[DLPNO-CCSD(T)/CBS//B3LYP-D4 plus ωB97M-V/SMD solvation with no outer waters] ligand-exchange equilibrium [TiF₂(OH)₂(H₂O)₂] + HF ⇌ [TiF₃(OH)(H₂O)₂] + H₂O in water (remark: not checked against measurements, and ωB97M-V/SMD's mean absolute error on binding constants is 8.1 log units): logarithm of the equilibrium constant (log_10 K) at 25 °C = 8.4
[DLPNO-CCSD(T)/CBS//B3LYP-D4 plus ωB97M-V/SMD solvation] aqueous cleavage of the Si-O bond of Si(OCH3)2(CH=CH2)-OCH3 by acid hydrolysis with H3O⁺, associative attack at 1 molar etchant, with 3 more water molecules included explicitly (remark: this method missed its lab check; probably too high, as the hydronium must stay beside the bond): Gibbs free energy of the reactant complex relative to the separated reactants at 25 °C = 23.8 kJ/mol, relative Gibbs energy of TS1 (Si-O bond forming and H transfer, 25 °C, separated reactants taken as zero) = 80.9 kJ/mol, Gibbs free energy of the intermediate (adduct) relative to the separated reactants at 25 °C = 69.0 kJ/mol, G(TS2) − G(separated reactants) for Si–O bond breaking with H transfer at 25 °C = 71.8 kJ/mol, Gibbs energy ΔG of the post-reactive complex relative to the reactants at infinite separation (25 °C) = 21.6 kJ/mol
[HSE06] θ-Al2O3 in C2/m, F on O's site, in its lowest form at each charge (remark: not checked against measurements): relaxation volume in charge state +1 with the Fermi level at the valence band maximum = 1.5 Å³, charge-state +1 relaxation volume, Fermi level pinned to the conduction band edge = 8.8 Å³, dE_f/dε_∥ ((001) biaxial strain, tension positive, charge state +1, E_F = E_VBM) = -26 meV/%, formation energy change per unit tensile strain under [100] uniaxial stress, q = +1, E_F at the valence band maximum = 10 meV/%
[r2SCAN+rVV10] gaseous tin tetraiodide (SnI4), Sn atom (bonded to 4 I), isolated molecule: length of the Sn–I bond = 2.68 angstrom